{"formula": "the second transition state in the aqueous cleavage of the Si-Si bond of SiF2-Si on an edge of a ten-atom cage cut from silicon and capped with H, as on a (100) face (a cluster model of silicon) by NH2O⁻", "case": "3 further explicit waters, etchant at 1 mol/L, associative path; at this point: Si-O forms", "xc": "B3LYP-D4/C-PCM", "Si-Si distance (bond to the leaving group) [Å]": 2.418, "magnitude of the imaginary frequency [cm-1]": 107, "Si-O distance (forming bond) [Å]": 2.399, "angle between the forming bond and the bond to the leaving group [degrees]": 84}
{"formula": "aqueous redox couple [Cu(H2PO2)(H2O)5]⁺/[Cu(H2PO2)(H2O)2], written as [Cu(H2PO2)(H2O)5]⁺ + e⁻ ⇌ [Cu(H2PO2)(H2O)2] + 3 H2O", "case": "ligand, in any protonation state: hypophosphite", "xc": "ωB97M-V/SMD//B3LYP-D4 with 12 explicit outer waters", "remark": "the method's mean absolute error on like measurements is 0.19 V", "standard reduction potential vs SHE [V]": 0.15}
{"formula": "a-GaZnO (Ga:Zn = 1:2)", "case": "O atom (bonded to 2 Ga and 1 Zn; 2.52 Å from the defect) at an O vacancy holding two H (charge +2; as one H on metal and a hydroxyl; the missing O was bonded to 2 Ga and 1 Zn; nearest metals Ga at 1.9 Å, Ga at 1.9 Å, Ga at 2.9 Å, Zn at 3.0 Å and Zn at 3.3 Å)", "xc": "DFT (r2SCAN)", "remark": "such values missed their lab check; a learned potential made the glass; the sign means little, as η is near 1", "quadrupole coupling C_Q of ¹⁷O [MHz]": 5.39, "field-gradient asymmetry η": 0.91}
{"formula": "baddeleyite (zirconia)", "case": "N–Y defect pair (NO–YZr), charge +3, spin 1/2, on the O site with 3 Zr at a mean 2.09 Å, about C1 symmetry, nucleus: O with 1 N at 1.34 Å and 3 Zr at 2.28 to 2.58 Å, 1.34 Å from the atom with the most spin", "xc": "hybrid DFT (HSE06)", "net p spin on the atom (in its PAW sphere) [electrons]": 0.135}
{"formula": "Si3H8 adsorbed on I-precovered (5.2 nm⁻²) Si-terminated NbSi2(10-12)", "case": "A = 1.53 nm²", "xc": "RPBE//rev-vdW-DF2", "remark": "the same calculation in rev-vdW-DF2 missed its lab check on clean surfaces; an adsorbed state may be short-lived; it may split as it lands; it binds differently on the clean surface", "change in adsorption energy from the clean surface (positive if weaker) [eV]": 0.73}
{"formula": "α-quartz silica", "case": "C–Na defect pair (C_O–Na_i), ground-state configuration in each charge state", "xc": "hybrid DFT (HSE06)", "remark": "the supercell may bias an open shell's anisotropy; not checked against measurements", "change in formation energy at a hydrostatic volume change of -1.5% (charge 0) [meV]": 74, "change in formation energy at a hydrostatic volume change of +1.5% (charge 0) [meV]": -67, "change in formation energy at -2% biaxial strain in the (001) plane (charge 0) [meV]": 192, "change in formation energy at -1% strain under uniaxial stress along [100] in the most favourable orientation (charge 0) [meV]": 27, "change in formation energy at +1% strain under uniaxial stress along [100] in the most favourable orientation (charge 0) [meV]": -59}
{"formula": "aqueous cleavage of the Hf-O bond of Hf(OH)3-OZr(OH)3 (a cluster model of doped or mixed HfO2) by acid hydrolysis with H3O⁺", "case": "reactants plus 3 explicit H2O, etchant conc. 1 M, hydrolysis route", "xc": "r²SCAN-D4/SMD//B3LYP-D4", "remark": "this method missed its lab check; the change with temperature is unreliable; a lower path may exist; the metal has fewer neighbors than in many solids, so may react far more easily than its film; the metal may hold too few waters; ωB97M-V's barriers on metals are below measured ones; forms with a further bridge, which can be much lower, were left out", "log10 of the Eyring rate per bond in s⁻¹ (80 °C, 1 mol/L of etchant)": 4.0, "log10 of the Eyring rate per bond in s⁻¹ (160 °C, 1 mol/L of etchant)": 5.3}
{"formula": "monoclinic gallium oxide", "case": "Fe–Li defect pair (FeGa–LiGa), charge -1, spin 2, on the Ga site with 4 O at a mean 1.84 Å and the Ga site with 6 O at a mean 2.00 Å, about C1 symmetry, nucleus: Ga with 6 O at 1.93 to 2.07 Å, 3.03 Å from the atom with the most spin", "xc": "DD-PBE0 on HSE06 geometries", "remark": "the isotropic part lacks core polarization", "isotropic ⁶⁹Ga hyperfine coupling a [MHz]": 14.3, "axial ⁶⁹Ga hyperfine coupling b (A∥ = a + 2b) [MHz]": 1.36}
{"formula": "Al(CH3)2Cp adsorbed on Al-terminated Ni2Al3(10-11)", "xc": "rev-vdW-DF2", "remark": "this method missed its lab check; an adsorbate's ring lies on the surface, and has nearly left its metal", "formation energy (against Al(CH3)2Cp(g)) [eV]": -1.86, "formation energy (against Al(s), CH4(g) and H2(g)) [eV]": 5.18}
{"formula": "AlN (aluminum nitride)", "case": "Al antisite on the N site (AlN), M_tot = 3 μ_B at q = +1, M_tot = 2 μ_B at q = 0", "xc": "DFT (r2SCAN)", "remark": "the carrier changes its orbital on the way; such barriers missed their lab check, and real ones can be far lower", "Marcus capture barrier (electron capture at charge +1) [eV]": 0.42, "classical capture barrier from the configuration-coordinate curves (hole capture at charge 0) [eV]": 2.11, "Marcus capture barrier (hole capture at charge 0) [eV]": 1.60}
{"formula": "the aqueous equilibrium [ReO3(OH)(H2O)] + C6H8O7 ⇌ [ReO2(C6H6O7)(OH)(H2O)] + H2O", "case": "ligand, in any protonation state: citrate", "xc": "r²SCAN-D4/SMD//B3LYP-D4 with no outer waters", "remark": "not checked against measurements, and ωB97M-V/SMD's mean absolute error on binding constants is 9.3 log units", "log10 of the equilibrium constant at 25 °C": 0.0}
{"formula": "O vacancy plus S close to the interface between orthorhombic-phase Hf0.5Zr0.5O2(100) and amorphous SiO2", "case": "at a depth of 0.3 Å in orthorhombic Hf0.5Zr0.5O2, measured from interface 1", "xc": "hybrid DFT (HSE06)", "remark": "one site in one model; a metastable level; the defect moves or rebonds away from this site; includes a wider rearrangement of the stack; its depth differs with its charge; this method missed its lab check", "transition level above valence band of orthorhombic Hf0.5Zr0.5O2 (+4/+3) [eV]": 3.52}
{"formula": "unmodified copper (100)", "case": "ordered monolayer of the carboxylic acid C12H25NO2 (R-COOH → RCOO* + ½ H2, R = 11-aminoundecyl), 2-molecule cell, 4.51 molecules/nm²", "xc": "rev-vdW-DF2", "remark": "this kind of calculation missed its lab check; such tilts were far too large", "mean tilt of the tails from the surface normal [degrees]": 34.5}
{"formula": "GaAs (gallium arsenide)", "case": "Cu–Sn defect pair (CuGa–SnGa), ground-state configuration in each charge state", "xc": "DFT (r2SCAN)", "transition level above valence band (0/-1) [eV]": 0.20, "pressure coefficient of the transition level's height above the valence band (0/-1) [meV/GPa]": 1, "pressure coefficient of the transition level's depth below the conduction band (0/-1) [meV/GPa]": 110}
{"formula": "Si(110), with one H on each top Si atom", "case": "etch step (*Si)(*SiH)2Si(NH2) + H2O(g) → (*Si)(*SiH)Si(NH2)(OH) + *SiH2 (H2O breaking the Si-Si chain bond), 1.25 nm² cell", "xc": "transition-state theory on HSE06-D3(BJ)//r²SCAN+rVV10", "remark": "r2SCAN+rVV10 missed its lab check on barriers", "log10 of the rate of crossing the barrier in s⁻¹ (from the gas at 1 Torr, per free site, 25 °C)": -31.9, "log10 of the rate of crossing the barrier in s⁻¹ (from the gas at 1 Torr, per free site, 250 °C)": -17.5, "log10 of the rate of crossing the barrier in s⁻¹ (from the gas at 1 Torr, per free site, 600 °C)": -9.7, "log10 of the rate constant of crossing the barrier in s⁻¹ (from the adsorbed state, 25 °C)": -26.6, "log10 of the rate constant of crossing the barrier in s⁻¹ (from the adsorbed state, 250 °C)": -10.7}
{"formula": "TaN", "sg": "P-62m", "case": "Ca on Ta's site, the lowest of the inequivalent sites, rich limits set by the pure elements or spontaneous vacancies, ignoring other compounds", "xc": "RPBE on r²SCAN geometries", "remark": "not checked against measurements; may not be converged with the cell's size", "solution energy (Ta-rich, Ca from bulk Ca) [eV]": 0.56, "solution energy (N-rich, Ca from bulk Ca) [eV]": -1.40}
{"formula": "HfZrO4 (HZO)", "sg": "Pc", "case": "Al–W defect pair (AlZr–WHf), polar orthorhombic phase, Hf and Zr in alternate (001) planes, charge +2, spin 1/2, about C1 symmetry, nucleus: W with 7 O at 1.83 to 2.20 Å, part of the defect, 3.27 Å from the atom with the most spin", "xc": "r²SCAN on HSE06 geometries", "net spin on the atom (in its Voronoi cell) [electrons]": -0.002}
{"formula": "NbC (niobium carbide)", "sg": "Fm-3m", "case": "[111] tensile deformation with full transverse and shear relaxation", "xc": "DFT (r2SCAN)", "remark": "past the first instability in r2SCAN", "true tensile stress (at 12.5% tensile strain) [GPa]": 50.4, "true tensile stress (at 15% tensile strain) [GPa]": 58.2, "true tensile stress (at 17.5% tensile strain) [GPa]": 64.9, "true tensile stress (at 20% tensile strain) [GPa]": 70.3, "true tensile stress (at 22.5% tensile strain) [GPa]": 74.5, "true tensile stress (at 25% tensile strain) [GPa]": 77.5}
{"formula": "HfF4(-111)", "case": "reaction HfH3* + F* → Hf vacancy + HfH3F(g) at a top Hf atom (originally bonded to 6 F), cell area 1.78 nm²", "xc": "ωB97M-V//r²SCAN+rVV10", "remark": "not checked against measurements", "desorption energy of the etch product [eV]": 3.36}
{"formula": "Al3Sc (scandium trialuminide)", "sg": "Pm-3m", "case": "L1_2 structure, at 2 GPa hydrostatic tension, shear on (111) along [11-2], other stresses relaxed, stress and strain measured from the hydrostatically stretched state", "xc": "RPBE", "true shear stress (at 17.5% shear strain) [GPa]": 5.23, "true shear stress (at 21% shear strain) [GPa]": 5.41, "true shear stress (at 22.8% shear strain) [GPa]": 5.34, "true shear stress (at 24.5% shear strain) [GPa]": 5.04}
{"formula": "vacancy-compensated Ho-doped Pca2₁ HfO2, Ho on 12.5% of cation sites and vacancies on 3.12% of O sites", "case": "cell and ions relaxed to zero stress, single Hf28Ho4O62 SQS cell, single-domain state, 1 along the long axis, 3 along P measured from the fluorite phase", "xc": "r²SCAN+rVV10", "remark": "not checked against measurements", "piezoelectric constant e33 [C/m²]": -0.73, "piezoelectric constant e31 [C/m²]": -0.10, "piezoelectric constant e32 [C/m²]": -1.06, "piezoelectric constant e15 [C/m²]": 0.24, "piezoelectric constant e24 [C/m²]": 0.66}
{"formula": "Si0.5Ge0.5(100)-(2×1), with one Cl on each dimer atom", "case": "C atom (in C2H6Al; bonded to 3 H and Al; one of 2 alike) of reacted AlMe3 (split into C2H6AlCl (with Cl from the slab, on Cl) and CH3 (on Si)), coverage 0.82 per nm²", "xc": "r²SCAN on r²SCAN+rVV10 geometries", "remark": "one random arrangement of the alloy; other products may be lower", "Bader charge of C (ground state) [e]": -0.72, "Bader charge of C (with the core hole, counting its charge) [e]": -1.36, "adsorbate's gain of Bader electrons with the core hole (which overstates the charge transfer)": 0.12, "range of the initial-state C 1s shifts over the like atoms (highest less lowest) [eV]": 0.08}
{"formula": "bare Rh(111)", "case": "gain peak (mostly the C-O stretch of CO bonded to Ni) in the infrared difference spectrum (after less before, reacting groups only, field normal to the surface, 20 cm-1 line width) of the step Ni(CO)4 → Ni(CO)3* + CO*, 1.0 nm² cell", "xc": "r²SCAN+rVV10", "remark": "not checked against measurements; the product may have lower forms", "infrared intensity gained (per cell, as that of one line of the same height) [km/mol]": 480}
{"formula": "fifth transition state in the aqueous cleavage of the Si-O bond of SiF3-OTi(OH)3 (a cluster model of a silicate of Ti) by HF", "case": "3 further explicit waters, etchant at 1 mol/L, associative path; at this point: Si-O breaks", "xc": "B3LYP-D4/C-PCM", "Si-O distance (bond to the leaving group) [Å]": 2.630, "magnitude of the imaginary frequency [cm-1]": 58}
{"formula": "Mg-Zr co-doped wurtzite AlN with 16.7% Mg and 16.7% Zr on the cation sites", "case": "(0001)-oriented film at -2% biaxial strain, single Al32Mg8Zr8N48 special quasirandom structure, lowest unconstrained polarization-switching path found for 48 formula units", "xc": "DFT (r2SCAN)", "remark": "not checked against measurements", "switching barrier [meV per formula unit]": 66.4}
{"formula": "gaseous [AlF3]2", "case": "name: aluminium trifluoride dimer", "xc": "binary-encounter-Bethe (BEB) theory on G0W0 levels//ωB97X-D3(BJ)", "remark": "not checked against measurements", "electron-impact ionization rate coefficient (Maxwellian electrons, kT = 2 eV) [m³/s]": 1.7e-17, "electron-impact ionization rate coefficient (Maxwellian electrons, kT = 3 eV) [m³/s]": 3.5e-16, "electron-impact ionization rate coefficient (Maxwellian electrons, kT = 5 eV) [m³/s]": 4.6e-15, "electron-impact ionization rate coefficient (Maxwellian electrons, kT = 10 eV) [m³/s]": 4.1e-14}
{"formula": "the aqueous conversion of [Zn(C6H5N3)2(H2O)4]²⁺ (octahedral, singlet, ligand bound by 2 ring N, protonated at ring N ×2) to [Zn(C6H5N3)2(H2O)2]²⁺ (tetrahedral, singlet, ligand bound by 2 ring N, protonated at ring N ×2)", "case": "balanced by liquid water; ligand, in any protonation state: benzotriazole", "xc": "LC-ωPBE-D3(BJ)/SMD//B3LYP-D4 with no outer waters", "remark": "not checked against measurements", "standard Gibbs energy change at 25 °C [kJ/mol]": 1.0}
{"formula": "(001) superlattice composed of the perovskites SrTiO3 and LaScO3", "case": "1+1 cation planes per period, relaxed, P1c1, axes of the pseudocubic cell with a ≤ b", "xc": "DFT-PBEsol", "remark": "the same calculation in r2SCAN+rVV10 missed its lab check; the cell is polar, so this may be a frozen ferroelectric's response; omits the quantum motion that keeps real SrTiO3 non-polar", "soft-mode frequency along a [cm-1]": 118, "soft-mode frequency along b [cm-1]": 118, "soft-mode frequency along c [cm-1]": 61, "soft-mode share of the ionic permittivity along a": 0.10, "soft-mode share of the ionic permittivity along b": 0.10, "soft-mode share of the ionic permittivity along c": 0.15}
{"formula": "SiH4* + Br* → SiH3* + HBr* at the Si-terminated (110) facet of Mo3Si with 7.4 Br per nm² already preadsorbed", "case": "A = 1.35 nm²", "xc": "RPBE//rev-vdW-DF2", "remark": "the barrier may be too high, as the path starts above the reactants' lowest state; the layer rearranges into a higher form than its reference, and a lower one may exist; only an estimate, as no saddle converged; it binds differently on the clean surface", "energy of the transition state less that on the clean surface, both relative to the gas [eV]": 5.18}
{"formula": "hydroxylated wz-ZnO(0001) (5.6 μ-OH nm⁻²)", "case": "F atom (in ClF2; bonded to Cl, and to Zn of the surface) of reacted ClF3 (split into ClF2 (on O and Zn) and F (on Zn)), adsorbed at an areal density of 0.92/nm²", "xc": "r²SCAN ΔSCF on r²SCAN+rVV10 geometries", "remark": "not checked against measurements; the slab has an unscreened polarization field; other products may be lower; less sure, as electrons probably drifted into a level that the hole pulls down", "core-level F 1s binding-energy shift (relative to F bonded to Cl in gaseous ClF3, a mean over 3 such atoms) [eV]": -5.68, "final-state (screening) part of the F 1s shift (relative to F bonded to Cl in gaseous ClF3, a mean over 3 such atoms) [eV]": -2.12}
{"formula": "WN", "sg": "Pm-3m", "case": "Cd on W's site, rich limits set by the pure elements or spontaneous vacancies, ignoring other compounds", "xc": "PBEsol on r²SCAN geometries", "remark": "not checked against measurements", "solution energy (W-rich, Cd from bulk Cd) [eV]": 4.35, "solution energy (N-rich, Cd from bulk Cd) [eV]": 3.26}
{"formula": "4H-silicon carbide", "case": "Al–Sc defect pair (AlSi–ScSi), 4H polytype, charge -1, spin 1/2, on the hexagonal site of Si and the quasi-cubic site of Si, about Cs symmetry, nucleus: C with 2 Si at 1.83 Å, 1 Al at 1.99 Å and 1 Sc at 2.14 Å, with the most spin", "xc": "r²SCAN on HSE06 geometries", "net spin on the atom (in its Voronoi cell) [electrons]": 0.574}